Simulation summary

Calculations on the etch step (*CH2)(*O)2SiF + HCl(g) → (*O)2SiClF + *CH3 (HCl breaking the Si-C back bond; CH2 in place of one of the site's O neighbours) on α-cristobalite SiO2(101) with 4.9 single silanols per nm² (1.63 nm² cell) with r2SCAN+rVV10 yield a zero-point energy contribution to the activation energy from the adsorbed state of -0.02 eV, a ZPE correction to ETS (referenced to separated reactants) of 0.04 eV, a zero-point energy contribution to the adsorption energy prior to reaction of 0.06 eV and a change in zero-point energy from the separated reactants to the product of 0.16 eV.